First-principles data

r2SCAN run on amorphous oxide with a metal composition of In:Ga:Zn = 2:3:1, O atom (bonded to 1 In, 1 Ga and 2 Zn; 3.07 Å from the defect) at an O vacancy (charge 0; the missing O was bonded to 2 Ga and 1 Zn; nearest metals Ga at 1.6 Å, Ga at 1.7 Å, Zn at 2.7 Å, Ga at 3.4 Å and Zn at 3.5 Å) (remark: such values missed their lab check; a learned potential made the glass) finished: ¹⁷O C_Q = 1.80 MHz, EFG tensor asymmetry = 0.59
HSE06 run on alpha-quartz silicon dioxide, pair made of C substituting for O and Mg substituting for Si, most stable geometry for each charge state (remark: depends on the cell's size; the spin is unsure; the supercell may bias an open shell's anisotropy; not checked against measurements) finished: defect level E(+1/0) − Ev, hydrostatic strain with ΔV/V₀ = -1.5% = 4.334 eV, defect level E(+1/0) − Ev, hydrostatic strain with ΔV/V₀ = +1.5% = 4.135 eV, ε(+1/0) − E_VBM at -2% biaxial (001) strain = 4.301 eV, ε(+1/0) − E_VBM for the lowest-energy orientation under [100] uniaxial stress at -1% strain = 4.250 eV, ε(+1/0) − E_VBM for the lowest-energy orientation under [100] uniaxial stress at +1% strain = 4.150 eV
ωB97X-D3(BJ) run on insertion reaction PtCl2(CO)2 + GeH2 → Pt(GeH2Cl)Cl(CO)2 in the gas phase finished: Pt–Cl distance in the product (broken bond) = 3.82 Å, Mayer bond order (MBO) of the cleaved Pt–Cl bond in the product = 0.00, Pt-Ge distance in the product (new bond) = 2.42 Å, Mayer bond order between the newly bonded Pt and Ge atoms in the product = 0.77, Ge-Cl distance in the product (new bond) = 2.18 Å, Mayer bond order between the newly bonded Ge and Cl atoms in the product = 0.96
DD-r2SCAN run on HfZrO4 in Pc, N on O's site next to Sr on Hf's site, an ordered alloy, in its lowest form at each charge (remark: not checked against measurements) finished: charge-state transition level (+/0) referenced to the VBM = 2.36 eV, pressure coefficient of the (+1/0) charge transition level with respect to the valence band edge = 12 meV/GPa, ∂(E_CBM − ε(+1/0))/∂P = 2 meV/GPa
r2SCAN with HSE06 band edges run on YAG (yttrium aluminum garnet), Pb substituting for Al, substitutional site 16a, coordination number 6 with O ligands, mean bond length at the site 1.92 Å (remark: this method missed its lab check) finished: max. stable charge state q = 1 e, lowest stable charge state = -1 e
r2SCAN run on elemental silver in Fm-3m, free-standing 0.71 nm thick (111) film, 3 atomic layers thick, top surface covered by an ordered fluorine overlayer at 6.9 atoms nm⁻² finished: z(F) − z(highest film atom) = 1.43 Å, shortest F(ads)–Ag interatomic distance = 2.19 Å
PBEsol + harmonic transition-state theory on rescaled r2SCAN geometries and vibrations run on single S atom inserted into amorphous Ti35Si22N43, mean across supercells, quantum tunneling not included (remark: not checked against measurements; a site's energy may be too low, if the glass itself settled; a most stable site has a host atom moved to another place, and a lower one may have been missed; mostly host atoms move at a saddle, so the prefactor is poor; the glass itself settled at a site, which makes this unsure; the glass itself settled at a saddle, which makes this unsure; for H in metallic glasses such barriers are mostly above the measured ones; a learned potential made the glass; may be off by several orders of magnitude) finished: log₁₀(D/m² s⁻¹) at 25 °C = -63.0, log₁₀(D/m² s⁻¹) at 100 °C = -51.8, log₁₀(D/m² s⁻¹) at 400 °C = -31.8
HSE06+D3(BJ)//r2SCAN+rVV10 run on In_6 cluster on the bare buckled-dimer Si(100) surface in its p(2×2) cell, unreacted with the surface (remark: the same calculation in r2SCAN+rVV10 missed its lab check; the flat form isn't level) finished: heaped or upright minus flat-lying energy difference = 1.25 eV
LAK on r2SCAN geometries run on a-In-Ga-O (cation ratio In:Ga = 1:5), O atom (bonded to 3 Ga; 3.22 Å from the defect) at an O vacancy (charge +2; the missing O was bonded to 3 Ga; nearest metals Ga at 1.6 Å, Ga at 2.4 Å, Ga at 3.1 Å, In at 3.3 Å and Ga at 3.6 Å) (remark: such values missed their lab check; a learned potential made the glass; includes a lasting rearrangement of the glass) finished: ¹⁷O C_Q = 4.80 MHz
rev-vdW-DF2 run on reaction Rh(MeCp)(chd)* → Rh(cyclo[CH2CHCHCHCHCH])(MeCp)* + H* on Rh(111) precovered with 7.6 O per nm², 1.57 nm² cell, chd: 1,3-cyclohexadiene (remark: this method missed its lab check on clean surfaces' barriers; the layer has a lower arrangement that the search missed; the layer rearranges into a higher form than its reference, and a lower one may exist; the search may have missed a lower arrangement of the layer; any barrier to entering the layer is left out) finished: transition-state energy referenced to the vapor-phase reactant = -0.54 eV
optB86b-vdW on r2SCAN geometries run on vanadium mononitride in P-6m2, dissolved Ni, chemical-potential range limited by precipitation of the pure elements or by vacancies forming spontaneously, without other compounds as competing phases (remark: the same calculation in r2SCAN missed its lab check) finished: equilibrium activation energy for diffusion by the V vacancy mechanism, relative to its most stable site (V-rich limit) = 6.61 eV, equilibrium Ea for V-vacancy-assisted diffusion from the ground-state site, N-rich = 3.88 eV
LAK on r2SCAN geometries run on amorphous In-Zn oxide (In:Zn = 1:1), O atom (bonded to 4 Zn; 3.97 Å from the defect) at an O vacancy with one H 2.3 Å away (charge -1; as H on metal; the missing O was bonded to 1 In and 3 Zn; the metals nearest to the vacant site are In at 1.5 Å, Zn at 1.7 Å, Zn at 1.9 Å, Zn at 2.4 Å and Zn at 3.4 Å) (remark: such values missed their lab check; a learned potential made the glass; it may ionize in a larger cell; metals trap two of the electrons, and in HSE06 such forms are almost never as stable as charge +1) finished: ¹⁷O C_Q = 2.02 MHz
RPBE+D4 run on diffusion of the pair of substitutional S and a vacancy on Al sites along the coincidence interface of Al3Sc(111) with two sheets of graphene, graphene strained by 1.8% and 1.8% to fit a 3:16 surface-cell match at 30° rotation (remark: the same calculation in r2SCAN missed its lab check; an idealized interface) finished: defect segregation energy, E_seg, from the Al3Sc bulk to the boundary (negative for attraction) = -2.14 eV
HSE06 run on interstitial O near the interface of monoclinic HfO2(001) on amorphous SiO2, 0.1 Å into the monoclinic HfO2 from interface 1, bonded to 1 O at charge +2, bonded to 2 Si at charge -2 (remark: one site in one model; the defect moves or rebonds away from this site) finished: total spin moment in charge state 0 = 0.00 Bohr magnetons, shortest interatomic distance from the O atom to a bonded neighbour, Si, charge state 0 = 1.606 Å, atomic charge of O in the intrinsic atomic orbital basis, charge state 0 = -0.94 e
HSE06 on r2SCAN geometries run on amorphous In-Ga-Zn oxide (In:Ga:Zn = 1:4:1), Ga atom (bonded to 4 O; to 5 O without the defect; 2.37 Å from the defect) at an O vacancy holding one H (charge -1; as H on metal; the missing O was bonded to 3 Ga and 1 Zn; nearest metals Ga at 1.5 Å, Ga at 1.8 Å, Zn at 2.2 Å, Ga at 2.4 Å and Zn at 3.4 Å) (remark: such values missed their lab check; a learned potential made the glass; it may ionize in a larger cell; metals trap two of the electrons, and in HSE06 such forms are almost never as stable as charge +1) finished: ⁷¹Ga quadrupole coupling constant (C_Q) = -18.3 MHz
transition-state theory on rev-vdW-DF2//r2SCAN+rVV10 run on dimerized Si0.5Ge0.5(100)-(2×1) with all dimer atoms singly capped by fluorine, etch step F2(g) → F (on a further Ge and a further Si) + F (on the site's neighbour Si), with the surface's Ge-Si parted (the first reaction of F2 near the Ge-Si dimer bond of (*Ge)(*Si)(*SiF)GeF), at a site with one Ge that starts bonded to F at 1.75, Si at 2.40, Si at 2.47 and Ge at 2.44 Å, 1.22 nm² cell (remark: r2SCAN+rVV10 missed its lab check on barriers; another bond may react more easily; one random arrangement of the alloy; the saddle may be that of another motion) finished: log₁₀[r(1 Torr, 25 °C)/s⁻¹] for reaction from the gas phase (r per free site) = 4.6, log₁₀[r(1 Torr, 250 °C)/s⁻¹] for reaction from the gas phase (r per free site) = 4.2, log₁₀[r(1 Torr, 600 °C)/s⁻¹] for reaction from the gas phase (r per free site) = 4.2
r2SCAN run on 2H-WSe2 in P63/mmc, N on Se's site next to a vacancy of Se, 2H polytype, at the measured lattice, charge -1, C1 symmetry, local vibrational mode: the 4th highest of 4, mostly of atoms other than the defect's N, in a phonon gap (remark: its lab check passed, but had no case like this; the ground state's spin is unsure) finished: harmonic vibrational frequency = 168 cm^-1
r2SCAN run on anatase titania, Ti vacancy, spin state with total moment 2 μB for defect charge 0 and 1 μB for defect charge -1, metastable form of the defect at charge -1 (remark: one charge is never the lowest (negative U); this method missed its lab check) finished: charge-state transition level (0/-) referenced to the VBM = 1.38 eV, charge-state transition level (0/-) under the CBM = 1.14 eV
rev-vdW-DF2//r2SCAN+rVV10 run on clean GaAs(111)B-2×2, reaction H2S(g) → SH* + H* (dissociative adsorption) at two atoms of one trimer (bare As and bare As), 1.66 nm² cell (remark: not checked against measurements) finished: E_ads of the unreacted molecule (negative = bound) = -0.22 eV
ωB97M-V/SMD//B3LYP-D4 run on the aqueous cleavage of the Si-O bond of Si(CH3)2-O in the ring Si(CH3)2O(SiH2O) (a cluster model of a low-k organosilicate) by HF, 3 further explicit waters, etchant at 1 mol/L, associative path (remark: this method missed its lab check; a structure keeps a stray imaginary mode) finished: Gibbs free energy barrier at 25 °C (largest rise from the reactants or any preceding minimum) = 36.2 kJ mol⁻¹, base-10 logarithm of the per-bond Eyring rate in s⁻¹ at 25 °C and an etchant concentration of 1 mol L⁻¹ = 6.4, log10 k_Eyring (second order, per bond, k in L mol⁻¹ s⁻¹, dilute limit, 25 °C) = 6.4
RPBE on r2SCAN geometries run on clean TiN(100), one impact of a neutral 25 eV F atom, normal incidence, impact line 1.08 Å from a top N atom and 1.12 Å from a Ti atom 0.2 Å below the top, slab at 0 K (remark: not checked against measurements; one trajectory, not a mean) finished: ΔE_lasting = E(relaxed slab with F) + E(whatever left it, at rest) − E(untouched slab) − E(free F) = -5.03 eV
r2SCAN run on an extra Br atom in amorphous TaN, in one cell, at the highest saddle of the easiest endless path, with nearby atoms Ta 2.44, Ta 2.52, Ta 2.57, N 2.63, N 2.63, N 2.67, N 2.73, N 2.74, Ta 2.93, Ta 3.04 Å away, without zero-point energy (remark: not checked against measurements; a site's energy may be too low, if the glass itself settled; a most stable site has a host atom moved to another place, and a lower one may have been missed; for H in metallic glasses such barriers are mostly above the measured ones; a learned potential made the glass) finished: activation barrier for diffusion = 5.57 eV
r2SCAN+rVV10 run on 4H-SiC(11-20) surface covered with H atoms, reaction AlCH3(g) + H* → AlH(CH3)* (insertion in a surface bond) at a surface Si atom, simulation cell of area 1.07 nm² (remark: not checked against measurements) finished: Ea (from the adsorbed state) = 0.96 eV, ΔETS (vs. separated reactants) = 0.52 eV, Ea (reverse) = 1.81 eV, effective barrier (largest climb from any state to a later one along the reaction path) = 0.96 eV
RPBE//r2SCAN+rVV10 run on otherwise H-covered diamond(110), reaction Cl* + H* → HCl(g) (recombinative desorption) at two bonded surface atoms (C-Cl and C-H), 1.07 nm² cell (remark: not checked against measurements) finished: overall reaction energy, products separated = 1.68 eV, ΔE_rxn (adsorbed products, before desorption) = 1.74 eV, energy needed to release the adsorbed product into the gas phase = -0.07 eV